Calculated properties

Calculations on the (010) face of Sr3P4 (strontium phosphide) (No. 43) (12.9 Å film) with PBEsol yield a VBM depth below vacuum of 3.3 eV.

Calculations on the (010) surface of GaAl2Sb3 (Imm2) (19.6 Å film) with LDA yield a VBM depth below vacuum of 4.7 eV.

With PBE0@PBE, we obtain for a sheet of PbSeO3 (P21/m) (1 layer) a VBM depth below vacuum of 7.2 eV.

With SCAN, we obtain for the (110) face of cassiterite (tin(IV) oxide) (10.1 Å film) a VBM depth below vacuum of 7.6 eV. In the lab, SnO2 (P42/mnm) shows an ionisation energy of 8.6 eV.

With PBE, we obtain for the (100) face of ordered Hf0.5Ti0.5O2 (No. 4) (4.9 Å film) a VBM depth below vacuum of 7.4 eV.

With PBE+D3, we obtain for a sheet of γ-InSe (R3m) (1 layer) a VBM depth below vacuum of 6.0 eV.

With LAK, we obtain for the (11-20) face of ScTlSe2 (scandium thallium selenide) (No. 166) (3.9 Å film) a VBM depth below vacuum of 5.8 eV.

Calculations on the (010) face of TaVO5 (tantalum vanadium oxide) (No. 11) (3.7 Å film) with LDA yield a VBM depth below vacuum of 7.2 eV.

Calculations on a 2D slab of Bi4Sb2Te9 with vdW-DF-C09 yield a VBM depth below vacuum of 5.2 eV.

With PBE, we obtain for the (100) face of Pb3Sn2SeTe4 (No. 107) (8.9 Å film) a VBM depth below vacuum of 4.5 eV.

Calculations on the (111) face of cesium chlorostannate (No. 225) (17.3 Å film) with rSCAN yield a VBM depth below vacuum of 7.1 eV.

With PBEsol, we obtain for the (110) face of K4PtNiH4 (potassium platinum nickel hydride) (No. 123) (5.7 Å film) a VBM depth below vacuum of 2.2 eV.